First-principles data

Compound, System, Method, Remark, Result
oxygen interstitial (O_i) in amorphous In-Zn oxide with In:Zn = 1:1, "at a site where it rests at charge 0 as a peroxide ion, with O bonded to Zn at 1.97 Å, In at 2.33 Å, In at 2.40 Å, and O bonded to In at 2.17 Å, Zn at 2.35 Å, In at 2.38 Å", HSE06, "a learned potential made the glass; not checked against measurements, and a related check on crystals missed; a single hole may be bound too weakly; one site in one model", transition level below conduction band (0/-1) 0.09 eV; transition level below conduction band (-1/-2) 0.82 eV; transition level above valence band (0/-1) 1.84 eV; transition level above valence band (-1/-2) 1.12 eV
a-InGaZnO (In:Ga:Zn = 5:1:6) with one O atom replaced by N, "O site originally coordinated by four In atoms at 1.99, 2.19, 2.20 and 2.24 Å", r2SCAN, "a learned potential made the glass; not checked against measurements, and a related check on crystals missed; a single hole may be bound too weakly; one site in one model", transition level below conduction band (+1/0) 0.58 eV; transition level below conduction band (0/-1) 0.97 eV; transition level above valence band (+1/0) 0.39 eV; transition level above valence band (0/-1) 0.00 eV
N on O's site in amorphous Ga-Zn oxide (Ga:Zn = 5:1), "at an O site originally bonded to Ga at 1.79 Å, Ga at 1.88 Å, Ga at 1.91 Å", HSE06, "a learned potential made the glass; not checked against measurements, and a related check on crystals missed; a single hole may be bound too weakly; one site in one model", transition level below conduction band (+1/0) 1.88 eV; transition level below conduction band (0/-1) 1.82 eV; transition level above valence band (+1/0) 1.45 eV; transition level above valence band (0/-1) 1.51 eV
a-InGaZnO (In:Ga:Zn = 1:3:2) with one O atom replaced by Cl, "per-site values, averaged", DD-PBE0, "a learned potential made the glass; not checked against measurements; some of its traps are shallow in r2SCAN, and may ionise in a larger cell", transition level below conduction band (+1/-1) 0.26 eV
N on O's site in amorphous In-Ga-Zn oxide (In:Ga:Zn = 2:1:1), "at an O site originally bonded to Zn at 1.98 Å, In at 2.07 Å, In at 2.15 Å, In at 2.28 Å", HSE06, "a learned potential made the glass; not checked against measurements, and a related check on crystals missed; the RPA puts such levels lower in energy; one site in one model", transition level below conduction band (+1/-1) 0.59 eV
O vacancy in amorphous In–Ga–Zn–O with a cation ratio In:Ga:Zn of 3:2:1, "average over 3 sites, each O site surrounded by 1 In + 2 Ga", HSE06, "a learned potential made the glass; not checked against measurements; the RPA puts such levels lower in energy; some of its traps are shallow in r2SCAN, and may ionise in a larger cell", "transition level below conduction band (+2/0) -0.50 eV; transition level below conduction band (+2/0, with both charges kept at one site) -0.47 eV"
a-InGaZnO (In:Ga:Zn = 2:1:3) with one O atom replaced by N, "oxygen site, original nearest neighbors: Ga 1.89 Å, In 2.09 Å, In 2.19 Å", HSE06, "a learned potential made the glass; not checked against measurements, and a related check on crystals missed; the RPA puts such levels lower in energy; one site in one model; may include the glass's own relaxation", transition level below conduction band (+1/-1) 0.30 eV
interstitial H in amorphous In-Ga-Zn oxide (In:Ga:Zn = 5:1:3), 168-atom sample no. 5, HSE06, a learned potential made the glass; not checked against measurements; the RPA puts such levels lower in energy, "transition level below conduction band (+1/-1, between each charge's most stable site, counting only the hydride at -1) -1.35 eV; transition level below conduction band (+1/-1, between each charge's most stable site) -1.01 eV"
a-InGaZnO (In:Ga:Zn = 2:3:1) with one O atom replaced by N, "where the removed O had bonds to Ga (1.91 Å), Zn (1.95 and 1.98 Å) and In (2.20 Å)", DD-PBE0, "a learned potential made the glass; not checked against measurements, and a related check on crystals missed; a single hole may be bound too weakly; one site in one model; includes a lasting rearrangement of the glass", transition level below conduction band (+1/0) 1.17 eV; transition level above valence band (+1/0) 2.58 eV
a-InGaZnO (In:Ga:Zn = 1:1:4) with one O atom replaced by Cl, "site: O, original bonds: O–Zn 1.91 Å, O–Zn 1.92 Å, O–In 2.08 Å", HSE06 (relaxed in HSE06), a learned potential made the glass; not checked against measurements; one site in one model; includes a lasting rearrangement of the glass, transition level below conduction band (+1/-1) -0.59 eV
a-InGaZnO (In:Ga:Zn = 1:1:2) with one O atom replaced by N, "O site, original bond lengths Zn–O 1.98 Å, In–O 2.11 Å, Zn–O 2.13 Å, In–O 2.21 Å", HISS, "a learned potential made the glass; not checked against measurements, and a related check on crystals missed; one site in one model", transition level below conduction band (+1/-1) 1.32 eV; transition level above valence band (+1/-1) 2.01 eV
O-site vacancy in 1:5 In:Ga amorphous oxide (cation atomic ratio), "average over 9 sites, each O site surrounded by 1 In + 2 Ga", HSE06, a learned potential made the glass; not checked against measurements; the RPA puts such levels lower in energy, transition level below conduction band (+2/0) 0.46 eV
nitrogen incorporated in place of oxygen in an amorphous In-Ga-O network (In-to-Ga ratio of 1 to 1), "site: O, original bonds: O–Ga 1.88 Å, O–Ga 1.93 Å, O–In 2.17 Å", HISS, "a learned potential made the glass; not checked against measurements, and a related check on crystals missed; a single hole may be bound too weakly; one site in one model", transition level below conduction band (+1/0) 0.83 eV; transition level below conduction band (0/-1) 1.10 eV; transition level above valence band (+1/0) 2.96 eV; transition level above valence band (0/-1) 2.68 eV
O-site N dopant in a-In2O3, "O site, d(In–O) = 2.09, 2.10, 2.17 Å in the defect-free cell", r2SCAN, "a learned potential made the glass; not checked against measurements, and a related check on crystals missed; a single hole may be bound too weakly; one site in one model", transition level below conduction band (+1/0) 0.92 eV; transition level above valence band (+1/0) 0.03 eV
O_i in low-density a-InGaZnO4 (ρ = 5.24 g/cm³), "local structure when q = 0: peroxide unit, O–Ga/O–Zn = 1.89/2.11 Å for one O and 1.93/2.18 Å for the other", HISS, "a learned potential made the glass; not checked against measurements, and a related check on crystals missed; a single hole may be bound too weakly; one site in one model; a lower form of another sort isn't counted", transition level below conduction band (0/-1) 0.55 eV; transition level below conduction band (-1/-2) 2.39 eV; transition level above valence band (0/-1) 2.83 eV; transition level above valence band (-1/-2) 0.99 eV
interstitial O2 molecule in a-InGaO with In:Ga = 2:1, "void-adjacent site, q = 0 geometry: triplet O2, d(O–In) = 2.46 Å, no metal bond on the second O", HISS, "a learned potential made the glass; not checked against measurements, and a related check on crystals missed; one site in one model", transition level below conduction band (0/-2) 1.71 eV; transition level below conduction band (0/-1) 2.08 eV; transition level below conduction band (-1/-2) 1.34 eV